DFT results

Within r²SCAN, MoGaAl4 (C2221) is found to have a density of 5.00 g/cm³, a cohesive energy of 4.04 eV/atom and a states at Fermi level of 0.167 per eV per atom.
Within r²SCAN, Sc4S3Cl2 (R-3m) is found to have a density of 3.23 g/cm³, an energy above competing phases of 10 meV/atom, a cohesive energy of 5.23 eV/atom and a states at Fermi level of 0.42 per eV per atom.
Within r2SCAN+rVV10, KGaTe2 (I4/mcm) is found to have a density of 4.80 g/cm³, an energy above competing phases of -54 meV/atom and a cohesive energy of 3.08 eV/atom.
CsTaBr6 (R-3) was studied in r2SCAN+rVV10, where its density equals 5.02 g/cm³, its energy above competing phases equals 12 meV/atom and its cohesive energy equals 3.61 eV/atom.